DFT results

crystal & case & method & remark & result \\
\hline
amorphous In-Ga-Zn-O (In:Ga:Zn = 2:1:2) & O atom (bonded to 1 In and 3 Zn at 1.95 to 2.20 Å), quenched sample no. 3, free of defects & DFT-r2SCAN & such values missed their lab check; a learned potential made the glass; the sign means little, as η is near 1 & C_Q (e²qQ/h) of ¹⁷O 1.87 MHz; electric field gradient asymmetry parameter 0.94 \\
monoclinic ZrO2(010) between TiN(001) electrodes with 5.5 more O per nm² & O atom (bonded to 3 Zr at 2.08 to 2.24 Å and 1 La at 2.34 Å; bonded to the added La; 4.6 Å into the monoclinic ZrO2(010) from the electrode's outer plane) at La on Zr's site (2.8 Å into the monoclinic ZrO2(010) from the electrode's outer plane) in a stack & PBEsol ΔSCF on r2SCAN geometries & atoms' shifts narrowly missed their lab check; one small model of the interface; includes a wider rearrangement of the stack & O 1s binding energy shift with respect to the same atom without the defect -0.29 eV; O 1s binding-energy shift excluding final-state screening, vs. the same atom with no defect -0.34 eV; final-state relaxation contribution to the O 1s BE shift vs. the same atom with no defect 0.05 eV \\
clean (110) surface of tungsten & Mo(CO)6 adsorbed on a full inhibitor layer of acetylacetone (enol) (bound by Hacac → C5H7O2* + ½ H2; 2.7 per nm²), less one molecule per cell,, in-plane cell area 1.48 nm² & optB88-vdW//r2SCAN+rVV10 & not checked against measurements; the adsorbed molecule has taken so much charge that it has all but reacted & molecular adsorption energy (negative if bound) -4.48 eV \\
OH-covered Cu$_{2}$O(100) (5.6 bridging OH per nm²), a model for native Cu oxide & reaction WF6 → WF5* + F* (with one of the surface's OH pulled off it and onto the W in the product's settled form, so that the unit has no bond to the surface), in-plane cell area 1.43 nm² & r2SCAN+rVV10 & - & d$_{TS}$(W–O) of the bond formed in the reaction 1.97 Å; d$_{TS}$(F–Cu) of the bond formed in the reaction 1.85 Å; d$_{TS}$(W–F) of the bond cleaved in the reaction 2.74 Å; lower bound on the imaginary frequency of the transition state 75 cm^-1 \\
amorphous InGaZnO$_{4}$ generated with a cooling rate of 270 K/ps & In atom (bonded to 6 O; 3.03 Å from the defect) at an O vacancy holding two H (charge 0; as two H on metals; the missing O was bonded to 1 In, 1 Ga and 2 Zn; nearest metals Ga at 1.8 Å, Zn at 2.0 Å, In at 2.2 Å, Zn at 2.3 Å and In at 3.6 Å) & LAK on r2SCAN geometries & such values missed their lab check, which had only other elements; a learned potential made the glass & ¹¹⁵In nuclear quadrupole coupling constant (C_Q) 163 MHz \\
gas-phase dissociative ionization e⁻ + Ta(O)Me3 → TaMe3⁺ + O + 2 e⁻ & - & ωB97M-V//ωB97X-D3(BJ) & not checked against measurements & 0 K thermochemical threshold energy 14.76 eV \\
bare Mo(110) versus amorphous Si$_{3}$N$_{4}$ with 4.3 NH$_{2}$ and 4.3 NH per nm² & initial uptake of tetrakis(dimethylamido)molybdenum after the inhibitor acetic acid (100 Pa; a full layer wherever it stays), at 10 Pa precursor & transition-state theory on optB88-vdW//r2SCAN+rVV10 (no better than guessing on published processes) & r2SCAN+rVV10 missed its lab check on sticking probabilities; first steps on ideal surfaces, not a film's selectivity; one patch of a glass that a learned potential made; the limits are for a further step that takes 1 s or no time; the reference surface relaxed to a lower form; the slab has a lower form; this approach missed its lab check on selectivity; uptake on Si3N4 may be too low & minimum log10 ratio of the uptake rate on Mo(110) to that on Si$_{3}$N$_{4}$ at 150 °C 11.7; upper bound on log10 of the uptake-rate ratio, Mo(110) to Si$_{3}$N$_{4}$, at 150 °C 19.3 \\
polar Pca2₁ phase of ZrO$_{2}$ with 6.25 cat.% Ba and compensating vacancies on 3.12% of O sites & (001) film, 0% epitaxial strain, one Zr$_{30}$Ba$_{2}$O$_{62}$ SQS supercell & DFT (LDA) & not checked against measurements & tr(ε^S)/3 (static, relative) 25.4; out-of-plane static dielectric constant at fixed strain 28.3; average high-frequency dielectric constant ε$_{∞}$ 5.43; ε$_{11}$^S (static, a = long axis) 22.3; static dielectric constant along b at fixed strain 25.6; polar-axis (c) static dielectric constant, strain-clamped 28.3 \\
one Al atom on free-standing graphene with a Stone-Wales defect & - & r2SCAN+rVV10 & this method missed its lab check & binding energy at the most stable site, relative to the free atom (positive = bound) 1.71 eV; transition-state energy for penetration relative to the free atom 2.41 eV; lowest-energy-site energy with respect to bulk aluminum 2.03 eV; ΔE$_{TS}$ for passing through the sheet (ref. bulk Al) 6.15 eV; energy change from an adatom on the pristine sheet to the most stable site -0.64 eV; energy at the through-sheet saddle point with respect to an adatom on the defect-free sheet 3.49 eV \\
hexagonal BN & B-site vacancy, at the measured lattice, charge -2, spin 1/2, about Cs symmetry, nucleus: N with 3 B at 1.43 to 1.47 Å, 2.47 Å from the atom with the most spin, mean of 2 alike & DFT-HSE06 & - & smallest-magnitude principal value of the ¹⁴N hyperfine tensor 6.20 MHz; nitrogen-14 hyperfine interaction tensor eigenvalue with the middle absolute value 6.23 MHz; largest-magnitude principal component of the nitrogen-14 hyperfine interaction 9.81 MHz; core contribution to A$_{iso}$(¹⁴N) -0.99 MHz \\
clean Si(100)-p(2×2) with buckled dimers & one impact of a neutral 5 eV Cl atom, incident along the normal, on a line that passes 1.79 Å from Si at the top and 0.84 Å from Si 1.4 Å below the top, slab at 0 K, at the moment of the greatest force on the projectile & RPBE on r2SCAN geometries & not checked against measurements; one trajectory, not a mean & potential energy U, with U = 0 for the slab at rest and the projectile infinitely far away 0.18 eV \\
hydroxylated m-ZrO$_{2}$(-111), bridging OH coverage 4.5 nm⁻² & reaction Mo(MeCp)(CO)2(NO) → Mo(MeCp)(CO)(NO)* + CO (Mo(MeCp)(CO)2(NO) = dicarbonyl(methylcyclopentadienyl)(nitrosyl)molybdenum), in-plane cell area 1.33 nm², pressure of the gas 10 Pa & transition-state theory on r2SCAN+rVV10 & this method missed its lab check on sticking probabilities; a lower path may exist & log10 of the prefactor of the reaction from the adsorbed state in s⁻¹ at 250 °C 12.9; lg(k/s⁻¹) for the reaction starting from the adsorbed state, 250 °C 4.0 \\